crystal  system  method  remark  result
clean Si(001)-2×1  band of the bend of GeH bonded to three Si (2 modes per cell) at the reacting site after the step SiH3CH3(g) → SiH2CH3* + H* (at neighbouring atoms of two dimers in one row (bare Ge and bare Ge)), 2.4 nm² cell  rev-vdW-DF2  the product may have lower forms  mean harmonic wavenumber weighted by IR intensity 544 cm-1
α-cristobalite SiO2(101) with 4.9 single silanols per nm²  gain peak (mostly the wag of CH2 bonded to C and Si) in the infrared difference spectrum (after less before, reacting groups only, field normal to the surface, 20 cm-1 line width) of the step O-H* + Si(nPr)Cl3 → O-Si(nPr)Cl2* + HCl, 1.6 nm² cell  r2SCAN+rVV10  such values missed their lab check in r2SCAN+rVV10; the product may have lower forms  harmonic frequency 1224 cm-1